ordered Sc3SiTe1.5Se0.5 in P-1, neutral Se on the Te site (site 1 of 2), 36-atom simulation cell
functional: r2SCAN
mean outward shift of the defect site's first shell of neighbours: -0.117 Å
largest shift of a host atom: 0.137 Å

MgCuPI in Pmm2, neutral P vacancy, 32-atom simulation cell
functional: PBEsol
mean outward shift of the defect site's first shell of neighbours: 1.081 Å
largest shift of a host atom: 1.424 Å

Sr3Pd7Si2 in C2/m, neutral Si vacancy, 36-atom simulation cell
functional: PBEsol
mean outward shift of the defect site's first shell of neighbours: -0.052 Å
largest shift of a host atom: 0.100 Å

ordered In0.375Ga0.5Al0.125N in R3m, neutral Ga vacancy (site 2 of 4), 48-atom simulation cell
functional: r2SCAN
mean outward shift of the defect site's first shell of neighbours: 0.279 Å
largest shift of a host atom: 0.305 Å

TiRhCo4 in F-43m, neutral Co vacancy, 24-atom simulation cell
functional: PBEsol
remark: doubtful
mean outward shift of the defect site's first shell of neighbours: -0.118 Å
largest shift of a host atom: 0.131 Å

Sr2Cu4AlGe3 in P-4m2, neutral Ge vacancy (4-fold site), 30-atom cell
functional: r2SCAN
mean outward shift of the defect site's first shell of neighbours: 0.072 Å
largest shift of a host atom: 0.115 Å

Ca6LaTe8 in I4/mmm, neutral Te vacancy (6-fold site), 30-atom cell
functional: r2SCAN
mean outward shift of the defect site's first shell of neighbours: 0.186 Å
largest shift of a host atom: 0.202 Å

SrCaPI in R3m, neutral Sr vacancy, 28-atom simulation cell
functional: r2SCAN
mean outward shift of the defect site's first shell of neighbours: 0.061 Å
largest shift of a host atom: 0.092 Å

Ge5Si2C in Cm, neutral Ge-on-Si antisite (site 2 of 2), 32-atom cell
functional: r2SCAN
mean outward shift of the defect site's first shell of neighbours: 0.036 Å
largest shift of a host atom: 0.038 Å

Ga2Al4N3P3 in Cm, neutral Ga vacancy (3-fold site), 24-atom simulation cell
functional: r2SCAN
remark: doubtful: the result may have an error that comes from the set-up or the analysis
mean outward shift of the defect site's first shell of neighbours: 0.344 Å

NbW2Mo3Co7 in R3m, neutral Co on the Nb site, 52-atom simulation cell
functional: r2SCAN
mean outward shift of the defect site's first shell of neighbours: -0.054 Å
largest shift of a host atom: 0.105 Å

GaAl5N5P in Cm, neutral N vacancy (site 5 of 5), 36-atom simulation cell
functional: r2SCAN
mean outward shift of the defect site's first shell of neighbours: 0.027 Å
largest shift of a host atom: 0.240 Å